Formula & Symmetry & Functional & Electron effective mass [electron masses] \\
\hline
Ag2Mo2O7 & P-1 & r2SCAN & 2.60 \\
TlAlVF6 & Imma, No. 74 & r²SCAN+U & 1.60 \\
RbKIn2I4 & P2/m & r²SCAN+rVV10 & 0.46 \\
Ba(SCN)2 & C2/c, No. 15 & r2SCAN & 2.20 \\
InTaO4 & Cmmm, No. 65 & r2SCAN & 0.80 \\
Na4Mg(SCN)6 & P-31c & r2SCAN & 3.80 \\
CuCdPtO4 & Imma, No. 74 & r2SCAN & 5.20 \\
C11H11NO2 & P2_1/m, No. 11 & r²SCAN+rVV10 & 4.70 \\
Sr2AgCuS2F2 & P-4m2, No. 115 & r2SCAN & 0.40 \\
C11H6O4 & P-1, No. 2 & r²SCAN+rVV10 & 12.00 \\
TaNbPt2Ga2 & Pm, No. 6 & r2SCAN & 0.24 \\
Zn4(P2S6)3 & C2/m, No. 12 & r²SCAN+rVV10 & 2.40 \\
Na7O2Br3 & I4/mmm, No. 139 & r2SCAN & 0.35 \\
Mn2GeSe4 & I-4 & r²SCAN+rVV10 & 0.89 \\
Rb2CaPaS4 & P2/m, No. 10 & r²SCAN+rVV10 & 2.20 \\
RbK2PdF6 & P2_1/c, No. 14 & r2SCAN & 9.80 \\